Calculated properties

O vacancy decorated with SH near the interface of amorphous Al₂O₃ on amorphous InGaZnO₄, 0.2 Å into the amorphous InGaZnO4 from interface 1 by HSE06 (remark: one site in one model; the passivant doesn't stay bonded at the defect; its depth differs with its charge) => largest Hirshfeld atomic magnetic moment, on S, in charge state +4 0.58 μ_B